First-principles data

We ran DFT-r2SCAN on AgAlGeTe4 (I-4) and found that its computed band gap is 0.81 eV.

We ran DFT-HSE06 on Al4SnSb2Te (I-42m) and found that its computed band gap is 1.63 eV.

We ran DFT-r2SCAN on TaNb4Ni4P4 (I4/m) and found that its computed band gap is 0.00 eV.

We ran GW (G0W0@r2SCAN) on Ga24TiSi5O48 (P2/m) (start: r²SCAN) and found that its computed band gap is 5.32 eV.

We ran r2SCAN+rVV10 on Nb2O2(Se2O5)(SeO3)2 (Pc) and found that its computed band gap is 2.80 eV.

We ran DFT-HSE06 on Dy3Se4 (I-43d) (remark: 4f levels left out) and found that its computed band gap is 0.00 eV.

We ran DFT-r2SCAN on inverse spinel magnesium indium oxide (P4122) and found that its computed band gap is 2.10 eV.

When CuGe12Si16P3 (P1) is calculated with DFT-HSE06, the computed band gap is 0.59 eV.